DFT results

[mBJ] Zn2As2O7 (C2/m), at p = 15 GPa: theoretical Eg^dir = 5.091 eV
[SOGGA11] Ga4Al3As3Sb4 (R3m): formation enthalpy = -0.18 eV/atom
[PBEsol] ordered Sn0.5Ge0.5O2 (Pnc2): lowest ω_opt(Γ) (< 0 if imaginary) = 149.3 cm^-1, direction-averaged lattice contribution to the thermal conductivity at room temperature = 11.20 W/m·K, direction-averaged lattice contribution to the thermal conductivity at room temperature with every element isotopically pure = 11.41 W/m·K
[HISS] Pt4Cu (I4/m): lowest ω_opt(Γ) (< 0 if imaginary) = 112.3 cm^-1
[rigid-ion Morse (force field)] BaMgO2 (P4/nmm): V/N = 15.2 Å³/atom
[r2SCAN+D3(BJ)] ScSbS2F2 (Pmn2_1): density ρ = 3.648 g/cm^3, mean NN distance = 2.203 Å, a = 3.565 Å, lattice parameter b = 7.087 Å, cell length c = 9.686 Å, Sc-site bond length averaged over the 6 nearest neighbours = 2.331 Å
[r2SCAN] ordered In0.4Al0.6N (R3m), at p = 20 GPa: theoretical Eg^dir = 1.552 eV
[PET-OMAD-S (machine-learned potential)] TiMo2AlN4 (P3m1): bulk elastic modulus = 223 GPa
[LDA] Y5Zn (P4/mmm): V/N = 26.6 Å³/atom
[PBEsol] VCu (P2_1/m): intrinsic resistivity at 300 K = 24.8 μΩ·cm
[r2SCAN] SrN3Br (P2_1/m): Br-site bond length averaged over the 16 nearest neighbours = 3.416 Å
[HSE06] Mg3ZnSe4 (Amm2): V/N = 25.6 Å³/atom
[PBEsol] Ge3Si4 (R3m) (remark: without LO-TO splitting): highest-frequency Γ mode without LO–TO splitting = 492 cm^-1
[r2SCAN] BaSr2Ca3As6 (R32): formation enthalpy = -1.29 eV/atom
[PET-OMAD-S (machine-learned potential)] Ca2Rh3As (R-3m), under biaxial strain of +1% in the (0001) plane: lowest ω_opt(Γ) (< 0 if imaginary) = 96.05 cm^-1
[SCAN] Cs4Cd2SnSi (Amm2): theoretical VBM–CBM gap = 0.42 eV